Compound & Space group & Case & Theory & Mean separation ⟨d⟩ between arsenic and its 9 closest neighbors [Å] & Mean separation ⟨d⟩ between bismuth and its 9 closest neighbors [Å] \\
\hline
monoclinic Li2Mg2BiAs & P21/m, #11 & SL with (m, n) = (4, 4) & GGA-PBEsol & 2.760 & 2.953 \\